At the r2SCAN+rVV10 level, CF3COOH adsorbed on fluorinated α-Al2O3(0001), with 15.3 bridging F per nm² (coverage 0.73 per nm², intact) shows a shortest nonbonded distance from adsorbate O to surface F of 2.83 Å, a largest change in C-F bond length on adsorption of 0.016 Å, a largest change in C-O bond length on adsorption of -0.004 Å and a largest change in O-H bond length on adsorption of 0.001 Å.